α-cristobalite SiO2(101) with 4.9 single silanols per nm², band of the O-H stretch of weakly hydrogen-bonded OH bonded to Hf and Si (one mode per cell) at the reacting site after the step O-HfCl3* + H2Se → O-HfCl2(SeH)* + HCl (earlier: HfCl4 binds at O-H and loses Cl as HCl), 1.6 nm² cell | HSE06-D3(BJ) (remark: the product may have lower forms) | average length of the stretching bonds: 0.970 Å
amorphous InGaZnO4 with 6.9 OH per nm², band of the O-H stretch of hydrogen-bonded OH bonded to Ga and In (one mode per cell) at the reacting site before the step O-H* + MoO2Cl2 → O-MoO2Cl* + HCl, 1.2 nm² cell | rev-vdW-DF2 (remark: one small patch, and a learned potential made the glass) | average length of the stretching bonds: 0.995 Å
bare Ru(0001), band of the antisymmetric Si-Cl stretch of Cl bonded to Ru and Si (one mode per cell) at the reacting site after the step SiCl4 → SiCl3* + Cl*, 1.0 nm² cell | DFT-PBEsol (remark: the product may have lower forms) | average length of the stretching bonds: 2.187 Å